DFT results

BiSe₂ (bismuth diselenide) (space group P1) / HSE06 / calculated band gap 1.33 eV
Ir₃GaAl₂ (space group P4/mmm) / r2SCAN / calculated band gap 0.00 eV
Na₂BiSnBr₈ (space group P2/m) / r2SCAN+rVV10 / calculated band gap 0.28 eV
Ba₃SrLa₂Te₆ (space group C2/m) / r2SCAN+rVV10 / calculated band gap 0.00 eV